DFT results

- Rb4CaCd3Br12 (space group Im-3m, #229): r2SCAN+rVV10 minimum Cd–Br interatomic distance 2.70 Å, minimum Ca–Br interatomic distance 2.80 Å, minimum Rb–Br interatomic distance 3.89 Å
- LaIrCuIn5 (space group Imm2, #44): r²SCAN minimum Cu–In interatomic distance 2.61 Å, minimum Ir–In interatomic distance 2.67 Å, minimum La–Ir interatomic distance 3.23 Å
- Sc6Mg5Ge (space group Cmmm, #65): r²SCAN minimum Sc–Ge interatomic distance 2.92 Å, minimum Sc–Mg interatomic distance 2.99 Å
- TbAgSn (space group P6_3mc, #186): r²SCAN minimum Ag–Sn interatomic distance 2.81 Å, minimum Tb–Ag interatomic distance 3.05 Å
- Sc6Sb2As3Te (space group C2/m, #12): r²SCAN minimum Sc–As interatomic distance 2.72 Å, minimum Sc–Sb interatomic distance 2.92 Å, minimum Sc–Te interatomic distance 2.96 Å
- Tl2CuSnS4 (space group I-4, #82): r2SCAN+rVV10 minimum Cu–S interatomic distance 2.27 Å, minimum Sn–S interatomic distance 2.42 Å, minimum Tl–S interatomic distance 3.09 Å
- Ba4SrSn3O12 (space group Im-3m, #229): r²SCAN minimum Sn–O interatomic distance 1.95 Å, minimum Sr–O interatomic distance 2.32 Å, minimum Ba–O interatomic distance 3.02 Å
- Ca3NTe (space group Pm-3m, #221): r²SCAN minimum Ca–N interatomic distance 2.42 Å, minimum Ca–Te interatomic distance 3.43 Å
- SAt2O6 (space group C2/c, #15): r2SCAN+rVV10 minimum S–O interatomic distance 1.48 Å, minimum At–O interatomic distance 2.06 Å
- C8H6BCl2N (space group P-1): r2SCAN+rVV10 minimum C–H interatomic distance 1.08 Å, shortest C–C distance 1.36 Å, minimum C–N interatomic distance 1.38 Å, minimum B–N interatomic distance 1.47 Å, minimum C–Cl interatomic distance 1.75 Å
- K2PaI8 (space group C2/m, #12): r2SCAN+rVV10 minimum Pa–I interatomic distance 2.94 Å, shortest I–I distance 3.25 Å, minimum K–I interatomic distance 3.37 Å
- K6EuBr8 (space group Fm-3m): r2SCAN+rVV10 minimum Eu–Br interatomic distance 3.02 Å, minimum K–Br interatomic distance 3.26 Å
- Ni6PtSb (space group Fm-3m): r²SCAN minimum Ni–Pt interatomic distance 2.59 Å, minimum Ni–Sb interatomic distance 2.59 Å
- RbGeCl3 (space group P21/m): r2SCAN+rVV10 minimum Ge–Cl interatomic distance 2.31 Å, minimum Rb–Cl interatomic distance 3.34 Å
- Ti3Ge (space group Pm-3m): r²SCAN minimum Ti–Ge interatomic distance 2.83 Å, shortest Ti–Ti distance 2.83 Å
- LaRhTl (space group P-62m, #189): r²SCAN minimum Rh–Tl interatomic distance 2.83 Å, minimum La–Rh interatomic distance 3.11 Å